Calculated properties

| Compound | Case | Method | Remark | Φ<sub>bare</sub> [eV] |
|---|---|---|---|---|
| bare Ir(111) substrate | ordered monolayer of the carboxylic acid C13H10O2 (R-COOH → RCOO* + ½ H2, R = biphenyl-4-yl), 4.49 molecules per nm², 2 per cell | optB88-vdW on rev-vdW-DF2 geometries | not checked against measurements; noisy by about 0.05 eV | 5.78 |
| bare Al(111) substrate | ordered monolayer of the alkyne C20H38 (R-C≡CH → RCC* + ½ H2, R = octadecyl), 4.84 molecules per nm², 1 per cell | optB88-vdW on rev-vdW-DF2 geometries | not checked against measurements; noisy by about 0.05 eV | 4.26 |
| bare Cu(110) substrate | ordered monolayer of the thiol C10H5F17S (R-SH → RS* + ½ H2, R = 1H,1H,2H,2H-perfluorodecyl), 3.19 molecules per nm², 2 per cell | BEEF-vdW on rev-vdW-DF2 geometries | not checked against measurements | 4.66 |
| bare θ-TaN(0001), ending in Ta | ordered monolayer of the amine C10H6F17N (R-NH2 → RNH2*, R = 1H,1H,2H,2H-perfluorodecyl), 3.36 molecules per nm², 1 per cell | r2SCAN+rVV10 on rev-vdW-DF2 geometries | not checked against measurements | 5.25 |